1. α-cristobalite SiO2(101) surface with 4.9 single silanol groups/nm², reaction O-ZrI3* + H2O → O-ZrI2(OH)* + HI (co-reactant's ligand exchange; following O-H* + ZrI4 → O-ZrI3* + HI; the grafted Zr is bonded to one O and one OH of the surface), simulation box cross-sectional area: 1.63 nm2: r2SCAN+rVV10 TS bond length of the new Zr-O bond 2.03 angstrom, TS bond length of the new H-O bond 1.05 angstrom, TS bond length of the new H-I bond 1.87 angstrom, transition-state O-H bond length, shorter of the two bonds broken 1.29 angstrom, transition-state O-H bond length, longer of the two bonds broken 1.42 angstrom, TS bond length of the scissile Zr-I bond 4.14 angstrom
2. 3C-GaP, vacancy on the phosphorus sublattice, net magnetization 1 μB (q = -2), 0 μB (q = -3): HSE06 + one-dimensional multiphonon theory (remark: one charge is never the lowest (negative U); the same atoms are lower as another defect; the carrier changes its orbital on the way; such values missed their lab check badly, and real capture can be far faster) direct nonradiative multiphonon electron capture cross section at T = 300 K, initial charge state -2 2.3e-19 cm², direct nonradiative multiphonon electron capture cross section at T = 150 K, initial charge state -2 1.3e-20 cm², direct nonradiative multiphonon electron capture cross section at T = 450 K, initial charge state -2 7.2e-19 cm², electron capture coefficient C_n at 300 K by direct multiphonon capture, initial charge state -2 4.3e-12 cm³/s, activation energy of the electron capture cross-section near 300 K, charge state -2 0.08 eV
3. Ge-I, interstitial hydrogen neighboring tin on a lattice site, at the measured lattice, charge 0, spin 1/2, about C3v symmetry, nucleus: Ge with 1 H at 1.64 Å, 3 Ge at 2.45 Å and 1 Sn at 2.84 Å, 2.84 Å from the atom with the most spin: r2SCAN on HSE06 geometries (remark: this charge is never the stable one; sensitive to the k-mesh) ∫(ρ↑ − ρ↓) dV over the atom's Voronoi cell 0.017 electrons
4. Al(N(CH3)2)2 adsorbed on Al/Cu-terminated θ-CuAl2(101): rev-vdW-DF2 minimum adsorbate–surface Al–Cu distance 2.45 angstrom, d_min(Al_ads-Al_surf) 2.74 angstrom, minimum adsorbate–surface N–Al distance 2.05 angstrom, d_max(Al-N) within the adsorbate 2.00 angstrom, d_max(C-N) within the adsorbate 1.49 angstrom